Relaxed structures from a DFT study of these cases:
- tetrakis(dimethylamido)hafnium adsorbed on hydroxylated rutile SnO2(110), with 4.7 terminal OH and 4.7 bridging OH per nm²
- the reaction O-H* + Hf(NMe2)4 → O-Hf(NMe2)3* + HNMe2 (Hf(NMe2)4 = tetrakis(dimethylamido)hafnium) on hydroxylated rutile SnO2(110), with 4.7 terminal OH and 4.7 bridging OH per nm²

They can include metastable forms and reference structures, such as a clean host or a free molecule. Learned potentials proposed many of the starting structures, and made any amorphous part.

A slab (C6H41HfN3O108Sn48), relaxed in r2SCAN+rVV10 with the first 90 atoms held:
207
Lattice="11.7086 0 0 4.0184 10.9974 0 0 0 37.5" pbc="T T F"
H 0.828 0.143 6.003
H 3.453 1.976 6.006
H 6.062 3.806 6
H 8.692 5.643 6.003
H 11.317 7.475 6.007
H 13.927 9.304 6.001
O 2.922 1.295 6.444
O 5.537 3.125 6.444
O 8.164 4.962 6.444
O 10.786 6.794 6.445
O 13.402 8.622 6.445
O 4.319 10.459 6.444
H 6.565 1.755 6.693
H 9.187 3.588 6.692
H 11.807 5.422 6.694
H 2.718 7.256 6.695
H 5.341 9.089 6.694
H 7.963 10.921 6.693
O 7.095 1.01 7.107
O 9.716 2.843 7.107
O 12.337 4.676 7.109
O 3.249 6.51 7.108
O 5.871 8.343 7.108
O 8.492 10.176 7.108
O 9.669 0.12 8.24
O 12.29 1.953 8.241
O 3.202 3.786 8.242
O 5.824 5.618 8.24
O 8.445 7.452 8.241
O 11.066 9.284 8.242
Sn 2.659 1.777 8.392
Sn 5.279 3.61 8.392
Sn 7.901 5.443 8.391
Sn 10.522 7.275 8.392
Sn 13.143 9.109 8.392
Sn 4.056 10.942 8.392
Sn 8.5 1.793 8.464
Sn 11.122 3.626 8.466
Sn 2.034 5.459 8.466
Sn 4.655 7.292 8.465
Sn 7.277 9.125 8.466
Sn 9.898 10.958 8.466
O 4.719 1.633 8.638
O 7.339 3.466 8.635
O 9.961 5.299 8.638
O 12.582 7.132 8.638
O 3.494 8.965 8.635
O 6.116 10.798 8.637
O 7.262 0.776 9.745
O 9.883 2.609 9.745
O 12.504 4.442 9.746
O 3.417 6.274 9.746
O 6.038 8.107 9.745
O 8.659 9.94 9.746
O 11.658 0.071 10.449
O 5.192 3.738 10.449
O 7.813 5.57 10.449
O 2.571 1.904 10.45
O 10.434 7.403 10.45
O 13.056 9.236 10.45
Sn 1.314 0.911 11.747
O 5.114 1.058 11.712
Sn 3.936 2.744 11.747
O 7.735 2.891 11.712
Sn 6.556 4.577 11.747
O 10.356 4.724 11.713
Sn 9.178 6.41 11.747
O 12.977 6.557 11.713
Sn 11.799 8.243 11.747
O 3.89 8.39 11.713
Sn 14.42 10.076 11.748
O 6.511 10.223 11.714
Sn 7.173 0.904 11.802
Sn 9.794 2.737 11.802
Sn 12.415 4.57 11.802
Sn 3.328 6.403 11.802
Sn 5.949 8.236 11.802
Sn 8.57 10.069 11.802
O 9.226 0.759 11.857
O 11.847 2.592 11.857
O 2.76 4.425 11.858
O 5.381 6.258 11.858
O 8.002 8.091 11.858
O 10.623 9.924 11.857
O 2.657 1.782 13.054
O 5.278 3.615 13.054
O 7.899 5.448 13.054
O 10.52 7.28 13.054
O 13.141 9.114 13.054
O 4.054 10.947 13.054
O 9.743 2.81 13.848
O 12.361 4.64 13.845
O 3.279 6.473 13.843
O 5.903 8.308 13.847
O 7.12 0.973 13.85
O 8.526 10.14 13.852
O 9.646 0.166 15.047
O 12.262 1.996 15.046
O 5.799 5.666 15.046
O 8.42 7.496 15.045
Sn 11.697 0.017 15.103
Sn 2.605 1.847 15.101
Sn 5.227 3.685 15.094
O 3.171 3.826 15.051
Sn 7.852 5.518 15.099
Sn 13.704 5.509 15.14
Sn 4.625 7.347 15.144
Sn 10.472 7.351 15.101
Sn 7.246 9.176 15.15
Sn 13.095 9.188 15.109
O 11.04 9.33 15.061
Sn 5.842 0.013 15.167
O 4.664 1.698 15.189
Sn 8.466 1.845 15.151
O 7.288 3.532 15.192
Sn 11.086 3.676 15.154
O 9.911 5.364 15.192
O 12.531 7.2 15.196
O 3.445 9.028 15.185
O 6.065 10.858 15.194
O 12.449 4.523 16.448
O 3.362 6.349 16.43
O 7.221 0.845 16.451
O 9.833 2.682 16.454
O 5.986 8.194 16.453
O 8.592 10.013 16.468
O 5.138 3.813 17.145
O 11.625 0.133 17.166
O 2.512 1.945 17.163
O 7.769 5.654 17.157
O 10.379 7.481 17.162
O 13.031 9.322 17.175
O 5.068 1.123 18.213
O 7.686 2.954 18.251
O 10.302 4.791 18.279
O 12.929 6.625 18.264
O 3.838 8.446 18.263
Sn 3.901 2.788 18.416
Sn 6.526 4.621 18.422
Sn 9.144 6.466 18.448
Sn 11.776 8.302 18.428
O 6.454 10.257 18.397
Sn 1.27 0.954 18.467
Sn 7.122 0.979 18.504
Sn 9.743 2.809 18.508
Sn 12.361 4.65 18.503
Sn 3.276 6.46 18.465
Sn 5.89 8.289 18.505
Sn 8.528 10.142 18.53
Sn 14.418 10.141 18.479
O 2.726 4.459 18.638
O 5.351 6.284 18.611
O 9.197 0.804 18.676
O 11.821 2.649 18.661
O 7.964 8.135 18.709
O 10.604 9.965 18.657
O 2.71 1.747 19.802
O 5.305 3.575 19.78
O 7.919 5.411 19.795
O 10.56 7.255 19.797
O 13.184 9.073 19.814
O 4.106 10.925 19.83
H 3.314 1.018 20.17
H 5.838 2.826 20.189
H 8.447 4.657 20.202
H 11.096 6.509 20.204
H 13.704 8.333 20.229
O 3.072 6.887 20.433
O 8.382 10.768 20.44
O 6.83 1.45 20.452
O 9.446 3.298 20.452
O 12.12 5.148 20.456
O 5.454 8.417 20.517
H 4.77 7.731 20.672
H 6.209 0.801 20.823
H 8.918 2.612 20.885
H 11.582 4.48 20.904
H 2.57 6.186 20.872
H 12.102 2.343 21.089
H 7.771 10.285 21.055
Hf 4.788 10.179 21.714
C 12.095 2.321 22.177
H 7 7.934 22.194
H 1.279 2.861 22.534
H 11.215 2.886 22.519
N 6.714 10.003 22.523
H 13.605 10.372 22.505
H 8.47 8.817 22.621
N 0.352 0.963 22.662
H 13.12 8.677 22.664
N 3.495 9.024 22.742
C 7.39 8.739 22.815
C 13.839 9.433 23.012
H 4.4 0.105 23.123
H 2.894 1.038 23.057
H 3.148 6.976 23.122
H 4.846 7.467 23.168
C 3.318 0.066 23.311
C 3.83 7.786 23.413
H 7.274 8.46 23.872
C 11.912 0.952 24.106
H 13.672 9.577 24.09
H 10.961 1.414 24.409
H 7.201 10.9 24.39
H 3.767 7.895 24.506
H 4.242 10.929 24.496
H 1.009 1.517 24.599
